We ran transition-state theory on HSE06-D3(BJ)//r2SCAN+rVV10 on the reaction O-MoCl4* + Si2H6 → O-MoHCl3* + SiH2(SiH3)Cl (ligand swap with a co-reactant; following O-H* + MoCl5 → O-MoCl4* + HCl; the grafted Mo is bonded to one O of the surface) on α-cristobalite SiO2(101) with 4.9 single silanols per nm² (1.63 nm² cell) (remark: not checked against measurements) and found that its log10 of the rate of crossing the barrier in s⁻¹ (from the gas at 1 Torr, per free site, 100 °C) is -3.0, its log10 of the rate of crossing the barrier in s⁻¹ (from the gas at 1 Torr, per free site, 200 °C) is -2.1, its log10 of the rate of crossing the barrier in s⁻¹ (from the gas at 1 Torr, per free site, 300 °C) is -1.5, its log10 of the rate of crossing the barrier in s⁻¹ (from the gas at 1 Torr, per free site, 400 °C) is -1.0, its log10 of the rate constant of crossing the barrier in s⁻¹ (from the adsorbed state, 100 °C) is 2.2 and its log10 of the rate constant of crossing the barrier in s⁻¹ (from the adsorbed state, 200 °C) is 4.1.

We ran r2SCAN+rVV10 on wz-GaN with a cation-site Sc concentration of 41.7% ((0001) film, equibiaxial strain 0%, one SQS realization, cell contents Ga28Sc20N48) and found that its mean Born effective charge of Ga (perpendicular to c) is 2.74 e, its mean Born effective charge of Ga (along c) is 2.83 e, its mean Born effective charge of Sc (perpendicular to c) is 3.04 e, its mean Born effective charge of Sc (along c) is 3.28 e, its mean Born effective charge of N (perpendicular to c) is -2.87 e and its mean Born effective charge of N (along c) is -3.02 e.

When an inhibitor layer of 3-hexyne (bound by hexyne → C6H9* + ½ H2) on pristine TiN(100) (1.78 nm² supercell, coverage of 0.6 molecules/nm²) is calculated with r2SCAN+rVV10 (remark: its electronic state is in doubt), the fraction of the surface covered by the molecules' van der Waals spheres is 0.19, the diameter of the widest opening is 11.2 Å and the mean height of the molecules' top atoms above the surface is 5.2 Å.

We ran r2SCAN+rVV10 on the reaction Zn-O + H2O → Zn-OH + H-O of one molecule with one Zn-O bond in amorphous phase of Zn2SiO4 (at one 2.09 Å bond picked for a low product, with the attacked Zn bonded to 4 O, and the leaving O to 1 Si and 2 Zn at angles of 97° and 137° to the bond, with the molecule beside it, before it reacts) (remark: a learned potential made the glass) and found that its Bader charge of the attacked Zn is 1.40 e, its Bader charge of the leaving O is -1.48 e, its Bader charge of the molecule's O is -1.28 e and its Bader charge of the transferred H is 0.65 e.